Simulation summary

We ran r2SCAN molecular dynamics on the recoil ejection of Cu from the surface of uncovered Cu(110) substrate (kick 25° from the outward normal at a random open azimuth to the Cu atom, which has 7 Cu-Cu bonds to the surface and is outermost, 0.72 nm² cell at 0 K, one trajectory after a recoil of 6.516 eV) and found that its strongest attractive force pulling the copper atom back towards the surface is 1.82 eV/Å, its Cu rise at F_max is 1.55 Å, its polar angle of the outgoing velocity as the Cu comes free is 67 degrees, its in-plane E_k of the Cu recoil as it escapes the surface is 1.77 eV, its kinetic energy of the substrate when Cu clears the surface is 0.14 eV and its max atomic displacement (slab atoms, at the time of Cu escape) is 0.31 Å.